Task: estimate the r2SCAN meta-GGA result for the H interstitial in AlInP₂ in P4̄m2.
Answer: Bader charge of the H atom (defect charge +1) -0.57 e and Bader charge of the H atom (defect charge -1) -0.78 e